Y3Cu3Sb4 (I-43d)
functional: r2SCAN
density: 7.16 g/cm³
energy above competing phases: 8 meV/atom
cohesive energy: 4.25 eV/atom

C14 ZrFe2 (P63/mmc)
functional: r2SCAN
density: 7.49 g/cm³
energy above competing phases: -83 meV/atom
cohesive energy: 5.20 eV/atom
states at Fermi level: 0.57 per eV per atom
experimental value: ZrFe2 (C15 Laves, Fd-3m): density 7614 kg/m³ (polycrystal, X-ray density)

infinite-layer SrFeO2 (P4/mmm)
functional: r2SCAN+U
density: 5.25 g/cm³

LaSbSe (P4/nmm)
functional: PBE
density: 6.63 g/cm³
cohesive energy: 4.71 eV/atom
states at Fermi level: 0.10 per eV per atom

orthorhombic Ca1 Fe1 O4 V1 (Pnma)
functional: r2SCAN+U
density: 3.99 g/cm³

hexagonal Be3 Cu1 Na2 P3 (P-6m2)
functional: r2SCAN+rVV10
density: 2.55 g/cm³
energy above competing phases: 62 meV/atom
cohesive energy: 3.60 eV/atom

monoclinic Bi1 Br1 Ca1 O2 (P21/m)
functional: r2SCAN+rVV10
density: 5.80 g/cm³
energy above competing phases: 5 meV/atom
cohesive energy: 4.55 eV/atom

LuNiPb (Pnma)
functional: r2SCAN
density: 12.16 g/cm³
energy above competing phases: 11 meV/atom
cohesive energy: 4.36 eV/atom
states at Fermi level: 0.41 per eV per atom

monoclinic Co1 H2 O4 V1 (P21)
functional: r2SCAN+rVV10
density: 4.53 g/cm³
cohesive energy: 4.96 eV/atom

Cs2CuBeF6 (P-1)
functional: r2SCAN
density: 4.29 g/cm³
cohesive energy: 4.29 eV/atom

rhombohedral Ge2 Li1 O6 Sc1 (R3)
functional: r2SCAN
density: 4.87 g/cm³
cohesive energy: 5.46 eV/atom

tetragonal As2 Mn3 (P-4m2)
functional: r2SCAN
density: 5.97 g/cm³
energy above competing phases: -43 meV/atom
cohesive energy: 3.52 eV/atom
states at Fermi level: 0.17 per eV per atom

tetragonal LaOCl (P4/nmm)
functional: vdW-DF3-opt2
density: 5.49 g/cm³
energy above competing phases: -211 meV/atom
experimental value: density 5.41 g/cm³

LiSr2PdH5 (Pmmm)
functional: HSE06
density: 4.33 g/cm³

trigonal Br6 Mn1 Na1 Ti1 (P312)
functional: r2SCAN+U+rVV10
density: 4.00 g/cm³

monoclinic Co1 Na2 O4 Si1 (Pc)
functional: r2SCAN
density: 3.26 g/cm³
energy above competing phases: 22 meV/atom
cohesive energy: 5.06 eV/atom